Simulation summary

MACE-MPA-0 (machine-learned potential) predicts that Zr2Ta3C5 [C2/m, No. 12] has a bulk modulus K of 335 GPa.

PET-OMat-S (machine-learned potential) gives HfZn2Ge [P4/mmm, No. 123] a GH of 44.23 GPa, a Hill Young's modulus EH of 114.6 GPa, a stiffness matrix element C11 of 165.8 GPa, a stiffness matrix element C12 of 81.01 GPa, a stiffness matrix element C13 of 60.85 GPa and a stiffness matrix element C33 of 121.6 GPa.

MACE-MPA-0 (machine-learned potential) gives CdHgSSe [R3m, No. 160] (remark: without LO-TO splitting) a highest Γ-point phonon frequency of 238 cm-1.

MACE-MPA-0 (machine-learned potential) predicts that AgGaOSe [R3m, No. 160] has an average volume per atom of 15.8 A^3/atom.

GFN1-xTB (tight binding) gives NbW2ReS8 [Pmm2] (+0.8% uniaxial strain along [001]) (remark: doubtful: it relaxed to a cell whose proportions differ from the given one's by over 8%) an average volume per atom of 16.6 A^3/atom.

r2SCAN meta-GGA gives β-Ti an electronic DOS in a window of about ±0.2 eV centered on the Fermi energy of 2.228 states/eV per atom, an average vF of 3.023 10⁵ m/s, a stiffness matrix element C11 of 89.16 GPa, a stiffness matrix element C12 of 124.2 GPa and a stiffness matrix element C44 of 43.92 GPa.

MACE-MPA-0 (machine-learned potential) gives Zn3InScO6 [R3m, No. 160] a stiffness matrix element C44 of 42.01 GPa, a Hill-averaged Poisson ratio of 0.340, a polycrystalline longitudinal sound velocity of 6.014 km/s, a polycrystalline transverse sound velocity of 2.959 km/s and a θD from elastic constants of 421.6 K.

DFT (PBE) predicts that GeSiN2O [Cm, No. 8] (uniaxially strained by -0.5% along [100]) has a longest center-to-vertex distance in the N coordination polyhedron of 1.852 Å and a strain averaged over the two transverse directions of 0.083 %.

MACE-MPA-0 (machine-learned potential) gives PbIn2O4 [Cc, No. 9] (remark: without LO-TO splitting) a highest Γ-point phonon frequency of 596 cm-1.

r2SCAN meta-GGA predicts that TiSn2Si3O12 [P2, No. 3] (+2% biaxial strain in (100), no Poisson relaxation) (remark: doubtful) has a harmonic mean of the directional hole effective masses of 6.162 m_e.

MACE-MPA-0 (machine-learned potential) predicts that GeZrO3 [Amm2] has an average volume per atom of 14.8 A^3/atom.

GW (G0W0@PBE) gives Ba2ZnN2 [I4/mmm, No. 139] a calculated VBM–CBM gap of 1.04 eV.

DFT (PBE) gives SiC7 [P-43m, No. 215] (+2.4% isotropic strain within the (001) plane) a calculated min. direct gap of 2.379 eV.

DFT (PBEsol) gives Mn6GaAl [Cmmm, No. 65] a net magnetization of 0.38 μ_B/atom.

DFT (PBEsol) predicts that Na2LiSbO4 [P-6m2, No. 187] (+1% isotropic strain within the (0001) plane) has an average volume per atom of 13.1 A^3/atom.

GFN1-xTB (tight binding) predicts that AlAs (-4.5% isotropic strain within the (110) plane) has a strain energy per atom of 31.55 meV per atom and a mean in-plane stress σ∥ (positive = tensile) of -4.989 GPa.

EAM (force field) predicts that ε-Fe (+1.5% isotropic strain within the (10-10) plane) has a min. optical phonon freq. at Γ (imag. as negative) of 78.14 cm-1.

MACE-MPA-0 (machine-learned potential) predicts that TiNbWN3 [Pm, No. 6] has a formation enthalpy of -0.97 eV atom⁻¹.

r2SCAN meta-GGA gives TaWO4 [Cmmm, No. 65] (remark: doubtful: it includes the strain energy of another functional's geometry) a formation enthalpy of -2.39 eV atom⁻¹.

MACE-MPA-0 (machine-learned potential) predicts that SiGe [P3m1, No. 156] (+2% isotropic strain within the (0001) plane) has an average volume per atom of 22.5 A^3/atom.

DFT (PBEsol) predicts that CdZn4S5 [R3m, No. 160] (+2.25% axial strain along [0001] at fixed cross-section) has an average distance from each atom to its closest neighbor of 2.361 Å, a distance from cadmium to the closest atom in its first coordination shell of 2.485 Å and a longest center-to-vertex distance in the Cd coordination polyhedron of 2.542 Å.

DFT (PBE) predicts that Co4GeSi3 [Pm, No. 6] has a net magnetization of 0.16 μ_B/atom.

revPBE gives B2 RuAl [Pm-3m, No. 221] (at 6 gigapascals) an electronic DOS in a window of about ±0.2 eV centered on the Fermi energy of 0.771 states/eV per atom and an average vF of 5.687 10⁵ m/s.

SevenNet-0 (machine-learned potential) predicts that hexagonal LaCl3 [P63/m, No. 176] has an average volume per atom of 27.4 A^3/atom.